DFT results

Calculations on a copper-on-magnesium substitution (CuMg) in MgO (net spin 1 μB at charge 0 and 0 μB at charge -1) with HISS (remark: this method missed its lab check) yield a transition level above valence band (0/-1) of 4.38 eV and a transition level below conduction band (0/-1) of 3.43 eV.
With DD-r2SCAN, we obtain for a gold-on-zirconium substitution (AuZr) in monoclinic ZrO<sub>2</sub> (P2<sub>1</sub>/c) (net spin 1 μB at charge -4 and 0 μB at charge -5) (remark: it has rearranged away from the named sites; one charge is never the lowest (negative U); an unsure charge correction) a transition level above valence band (-4/-5) of 4.42 eV and a transition level below conduction band (-4/-5) of 1.59 eV.
Calculations on an extra La atom in hydrogenated amorphous silicon carbonitride (SiCN:H) with 39% H (mean over cells' lowest sites) with r2SCAN+rVV10 on r2SCAN geometries (remark: not checked against measurements; the glass is a bond-switching model) yield a transition level above valence band (+3/+1) of 0.39 eV.
With hybrid DFT (HSE06), we obtain for a lanthanum-on-molybdenum substitution (LaMo) in 2H-MoTe<sub>2</sub> (remark: less sure for a partly filled d or f shell; a charge may not be stable; not checked against measurements) a transition level above valence band (-2/-3) of 1.07 eV and a transition level below conduction band (-2/-3) of 0.14 eV.
Calculations on a carbon–germanium defect pair (CSi–GeSi) in beta-Si<sub>3</sub>N<sub>4</sub> (P6<sub>3</sub>/m) (net spin 1 μB at charge +1 and 0 μB at charge 0, in a metastable form at charge 0) with DD-r2SCAN yield a transition level above valence band (+1/0) of 1.32 eV and a transition level below conduction band (+1/0) of 5.63 eV.
Calculations on a boron–sulfur defect pair (BSi–SC) in 4H-SiC (in its lowest form at each charge) with hybrid DFT (HSE06) (remark: its two charges lie on unlike sites or axes; not checked against measurements) yield a transition level above valence band (+1/0) of 2.97 eV, a pressure coefficient of the transition level's height above the valence band (+1/0) of 5 meV/GPa and a pressure coefficient of the transition level's depth below the conduction band (+1/0) of -3 meV/GPa.
Calculations on a ruthenium interstitial defect (Ru<sub>i</sub>) in GaAl<sub>3</sub>P<sub>4</sub> (P-43m) (an ordered alloy) with hybrid DFT (HSE06) (remark: a lower state may be missing; less sure for a partly filled d or f shell; this method missed its lab check) yield a transition level above valence band (+2/+1) of 0.73 eV, a transition level below conduction band (+2/+1) of 1.57 eV, a transition level above valence band (+1/0) of 1.30 eV and a transition level below conduction band (+1/0) of 1.01 eV.
With DD-r2SCAN, we obtain for a calcium–vacancy defect pair (CaAl–VAl) in AlN (net spin 2 μB at charge +2 and 1 μB at charge +1) (remark: the same atoms are lower as another defect) a transition level above valence band (+2/+1) of 1.28 eV and a transition level below conduction band (+2/+1) of 5.37 eV.
Calculations on a platinum–carbon defect pair (Pt<sub>Si</sub>–C<sub>i</sub>) in Si (net spin 0 μB at charge 0 and 1 μB at charge -1, in a metastable form at charge -1) with hybrid DFT (HSE06) (remark: the same atoms are lower as another defect; the spin is unsure) yield a transition level above valence band (0/-1) of 0.75 eV and a transition level below conduction band (0/-1) of 0.40 eV.
Calculations on Ca on Mg's site in MgZnO2 (Pmc21) (an ordered alloy) with DD-RSH-CAM (remark: the host's gap may be too wide) yield a transition level above valence band (+1/0) of 1.23 eV and a transition level below conduction band (+1/0) of 4.50 eV.
Calculations on a cobalt interstitial defect (Co<sub>i</sub>) in ferroelectric SrBi<sub>2</sub>Ta<sub>2</sub>O<sub>9</sub> with r2SCAN with HSE06 band edges (remark: a lower state may be missing; less sure for a partly filled d or f shell; the host's gap is unsure) yield a transition level above valence band (+4/+3) of 1.32 eV, a transition level below conduction band (+4/+3) of 2.44 eV, a transition level above valence band (+3/+2) of 2.02 eV, a transition level below conduction band (+3/+2) of 1.74 eV, a transition level above valence band (+2/+1) of 2.54 eV and a transition level below conduction band (+2/+1) of 1.22 eV.
With r2SCAN with HSE06 band edges, we obtain for a hydrogen interstitial defect (H<sub>i</sub>) in luzonite Ga<sub>3</sub>AlAs<sub>4</sub> (P-43m) (an ordered alloy) (remark: a lower state may be missing) a transition level above valence band (+1/-1) of 0.87 eV and a transition level below conduction band (+1/-1) of 0.80 eV.
Calculations on interstitial Ta in MgZnSe2 (P-4m2) (an ordered alloy) with DD-RSH-CAM (remark: a lower state may be missing; spin-orbit coupling matters here, and is left out; less sure for a partly filled d or f shell; a charge may not be stable; an unsure finite-size correction; this method missed its lab check) yield a transition level above valence band (+5/+4) of 0.06 eV and a transition level below conduction band (+5/+4) of 3.70 eV.
With DD-RSH-CAM, we obtain for Au on In's site in InAl3P4 (P-43m) (an ordered alloy) (remark: spin-orbit coupling matters here, and is left out; less sure for a partly filled d or f shell) a transition level above valence band (+1/0) of 0.36 eV, a transition level below conduction band (+1/0) of 2.18 eV, a transition level above valence band (0/-1) of 1.01 eV, a transition level below conduction band (0/-1) of 1.54 eV, a transition level above valence band (-1/-2) of 1.42 eV and a transition level below conduction band (-1/-2) of 1.12 eV.
Calculations on a silver interstitial defect (Ag<sub>i</sub>) in rhombohedral perovskite LaAlO<sub>3</sub> with r2SCAN with HSE06 band edges (remark: a lower state may be missing; less sure for a partly filled d or f shell; r2SCAN misplaces the host's 4f levels; the host's gap may be too narrow) yield a transition level above valence band (+3/+2) of 1.19 eV, a transition level below conduction band (+3/+2) of 4.13 eV, a transition level above valence band (+2/+1) of 1.81 eV and a transition level below conduction band (+2/+1) of 3.51 eV.
With hybrid DFT (HSE06), we obtain for a gold-on-hafnium substitution (AuHf) in HfZrO<sub>4</sub> (Pc) (net spin 1 μB at charge 0 and 0 μB at charge -1) a transition level above valence band (0/-1) of 1.49 eV and a transition level below conduction band (0/-1) of 4.13 eV.
With r2SCAN with HSE06 band edges, we obtain for Re on Dy's site in Dy2O3 (Ia-3) (on the 8a site with 6 O neighbours at a mean 2.28 Å) (remark: spin-orbit coupling matters here, and is left out; less sure for a partly filled d or f shell; an unsure finite-size correction; the host's gap may be too narrow) a transition level above valence band (+4/+3) of 1.20 eV and a transition level below conduction band (+4/+3) of 4.25 eV.
With r2SCAN with HSE06 band edges, we obtain for a sodium-on-aluminum substitution (NaAl) in Ga<sub>7</sub>AlAs<sub>8</sub> (F-43m) (an ordered alloy) (remark: spin-orbit coupling matters here, and is left out; a charge may not be stable) a transition level above valence band (0/-1) of 0.29 eV, a transition level below conduction band (0/-1) of 1.19 eV, a transition level above valence band (-1/-2) of 0.47 eV and a transition level below conduction band (-1/-2) of 1.02 eV.
With r2SCAN with HSE06 band edges + a hydrogenic model with r2SCAN's band mass, we obtain for a gadolinium-on-zinc substitution (GdZn) in ZnSe (remark: the host's gap may be too narrow; this method missed its lab check; 4f levels left out) a transition level above valence band (+1/0) of 2.40 eV and a transition level below conduction band (+1/0) of 0.02 eV.
With hybrid DFT (HSE06), we obtain for As on Zn's site in MgZn7Se8 (F-43m) (an ordered alloy, on the 4b site with 4 Se neighbours at a mean 2.47 Å) (remark: a charge may not be stable; the host's gap may be too narrow) a transition level above valence band (+2/+1) of 0.19 eV and a transition level below conduction band (+2/+1) of 2.30 eV.
With hybrid DFT (HSE06), we obtain for Ti on W's site in 2H-WS2 (P63/mmc) (net spin 0 μB at charge 0 and 1 μB at charge -1) a transition level above valence band (0/-1) of 0.14 eV and a transition level below conduction band (0/-1) of 1.38 eV.
Calculations on the F-on-S substitutional defect in suspended monolayer 2H-MoS<sub>2</sub> subjected to 4% equibiaxial tension with dielectric-dependent range-separated hybrid r2SCAN (remark: such values missed their lab check) yield a transition level above valence band (+1/0) of 0.77 eV, a transition level below conduction band (+1/0) of 0.99 eV and a transition level relative to the vacuum level (+1/0) of -5.60 eV.
With DD-RSH-CAM, we obtain for Au on W's site in WO3 (P21/c) (remark: spin-orbit coupling matters here, and is left out; less sure for a partly filled d or f shell) a transition level above valence band (0/-3) of 2.41 eV and a transition level below conduction band (0/-3) of 1.45 eV.
With DD-r2SCAN, we obtain for a carbon-on-aluminum substitution (CAl) in alpha-Al<sub>2</sub>O<sub>3</sub> (net spin 0 μB at charge +1 and 1 μB at charge 0) a transition level above valence band (+1/0) of 5.69 eV and a transition level below conduction band (+1/0) of 4.46 eV.